Computed values

With r2SCAN, we obtain for MgAl2TiO6 [Pna21] a net magnetic moment μ of 0.00 μ_B/atom.
Calculations on MgAl3GeN5 [R3m] with r2SCAN yield a net magnetic moment μ of 0.00 μ_B/atom.